Calculated properties

When a substitutional Ta impurity at the Hf site in polar orthorhombic hafnium oxide (Pca2₁) (charge -1, spin 1, about C1 symmetry, nucleus: Hf with 7 O at 2.05 to 2.26 Å, 3.51 Å from the atom with the most spin) is calculated with hybrid DFT (HSE06) (remark: hardly checked against measurements for such a metal; the electron may be partly the host's own; the isotropic part lacks core polarization), the isotropic hyperfine coupling constant of ¹⁷⁷Hf is 5.60 MHz and the ¹⁷⁷Hf anisotropic hyperfine parameter b (A∥ = a + 2b) is 0.22 MHz.